First-principles data

compound; space group; case; functional; remark; result
tetragonal Al2Co5Ti3; #123; -1.2% biaxial strain in the (001) plane; GGA-PBEsol; -; "average DOS within approximately ±0.2 eV of the Fermi level 0.814 states/eV per atom; near-EF spin polarization -0.84 %; highest spin moment of any atom 0.793 μ_B; MAE (positive for easy axis) -0.002 meV atom⁻¹; magnetocrystalline anisotropy constant K (K > 0 for an easy axis) -0.028 MJ/m³; orbital contribution to the magnetic moment of the most magnetic element 0.009 μ_B"
trigonal RuCr2; #164; -; r2SCAN meta-GGA; doubtful; "transverse acoustic velocity vT in polycrystalline form 2.718 km/s; Debye temperature from elastic constants 383.6 K"